crystal & space group & theory & ground-state direct-exciton binding energy [eV] & spectral position of the lowest-energy bright exciton [eV] & refractive index at 589 nm including excitonic effects \\
\hline
LiScZr₂O₆ & No. 146 & G0W0+BSE & 0.805 & 5.662 & 2.151 \\